r2SCAN+rVV10 predicts that the francium potassium bromide FrK<sub>5</sub>Br<sub>6</sub> (C2/m, #12) has a computed smallest direct gap of 4.79 eV, a computed E<sub>g</sub>^SOC of 4.62 eV and a computed smallest direct gap including spin–orbit coupling (SOC) of 4.62 eV. r2SCAN meta-GGA predicts that the aluminum tin tantalum oxide AlSnTaO<sub>6</sub> (P-31c, #163) has a computed smallest direct gap of 3.60 eV and a computed E<sub>g</sub>^SOC of 3.33 eV. HSE06 hybrid DFT predicts that Rb2AgVSe4 (Fddd) has a computed smallest direct gap of 2.10 eV and a computed E<sub>g</sub>^SOC of 1.96 eV. HSE06 hybrid DFT gives the cesium gadolinium copper sulfide CsGd<sub>2</sub>CuS<sub>4</sub> (Cmcm, #63) a computed smallest direct gap of 1.97 eV. HSE06 hybrid DFT predicts that the zinc palladium platinum oxide ZnPd<sub>2</sub>PtO<sub>6</sub> (Cmmm, #65) has a computed smallest direct gap of 0.23 eV, a computed E<sub>g</sub>^SOC of 0.06 eV and a computed smallest direct gap including spin–orbit coupling (SOC) of 0.06 eV. HSE06 hybrid DFT gives EuLiP<sub>4</sub>O<sub>12</sub> (C2/c, #15) a computed smallest direct gap of 3.69 eV. HSE06 hybrid DFT predicts that RbFe(HPO3)2 (P63mc) has a computed smallest direct gap of 3.74 eV. HSE06 hybrid DFT predicts that YBiGeO5 (Pbca) has a computed smallest direct gap of 4.90 eV, a computed E<sub>g</sub>^SOC of 4.52 eV and a computed smallest direct gap including spin–orbit coupling (SOC) of 4.57 eV. HSE06 hybrid DFT gives C<sub>9</sub>H<sub>14</sub>N<sub>4</sub>O<sub>4</sub> (P2<sub>1</sub>, #4) a computed smallest direct gap of 4.66 eV and a computed E<sub>g</sub>^SOC of 4.61 eV. HSE06 hybrid DFT predicts that Na2AgZnF8 (P-1) has a computed smallest direct gap of 2.35 eV. HSE06 hybrid DFT gives EuOF (R-3m, #166) a computed smallest direct gap of 3.52 eV. HSE06 hybrid DFT predicts that the potassium uranium plutonium telluride K<sub>2</sub>UPuTe<sub>4</sub> (P2/m, #10) has a computed smallest direct gap of 0.83 eV.